Simulation summary

BaCu₂Si in No. 59 by r²SCAN → ρ_calc 5.751 g/cm³, mean nearest-neighbour distance 2.613 Å, unit cell dimension a 4.195 Å, unit-cell edge length b 6.622 Å, c-axis lattice parameter 6.080 Å, average Cu-site bond length (6 nearest neighbors) 2.456 Å
ordered SnCd₂Se₀.₅Te₂.₅ in No. 156 by HISS → theoretical energy gap 0.00 eV
Cd4SSe2Te in Cmmm by SevenNet-l3i5 (machine-learned potential) → enthalpy of formation -0.42 eV/atom
MgSnO₂ in No. 107 by evGW0@r2SCAN → theoretical energy gap 3.47 eV
ordered CoGa₀.₂₅Al₀.₇₅ in No. 47 by PBEsol+DMFT → maximum PM-phase persistent d-shell moment 0.172 μ_B, largest instantaneous d-shell moment m_inst 1.342 μ_B, effective mass enhancement 1.409
Ba2HFI2 in P-4m2, +0.8% uniaxial strain along [110] by HSE → theoretical Eg (direct) 4.473 eV
Mo₃Se₄TeS in No. 8 by r2SCAN+rVV10 → enthalpy of formation -0.56 eV/atom
ordered Ta₀.₇₅Nb₁.₂₅Mo in No. 139 by GGA-PBEsol → density of states within about 0.4 eV of the Fermi energy 0.935 states/eV per atom, highest Gamma-point phonon wavenumber of the calculated cell 249.8 cm-1, enthalpy of mixing ΔH_mix from the P4/mmm end members Ta₂Mo and Nb₂Mo 3.021 meV/atom
TaNi₆Ga in No. 123 by GGA-PBEsol → atomic volume 11.4 Å3/atom
Na₂Ga₂OSe₃ in No. 5, ε_[010] = -1%, uniaxial by PBEsol+D3(BJ) → theoretical Eg (direct) 1.900 eV
RbLiZnO2 in P3m1, on the lattice of KLiZnO2 by r²SCAN → mean nearest-neighbour distance 2.106 Å, average Rb-site bond length (18 nearest neighbors) 3.084 Å
Sn₃Si₂Ge in No. 44, -1% equibiaxial strain in (001) by PBE0-1/3 → atomic volume 26.8 Å3/atom
PtNiSi in No. 129 by WC → density of states within about 0.4 eV of the Fermi energy 0.173 states/eV per atom
Rb₂K₂BeAs₂ in No. 166 by SCAN → average electron effective mass 0.28 m0
CaMnF₆ in No. 148, ε_[0001] = -3%, uniaxial by HSE → max. atomic spin moment ms 2.644 μ_B, strain energy 1.289 meV/atom, stress along the uniaxial loading direction (positive for tension) -0.852 GPa
Rb₃NbSeTe₃ in No. 160, +2.4% biaxial strain in (0001), no Poisson relaxation by B1WC → theoretical energy gap 2.12 eV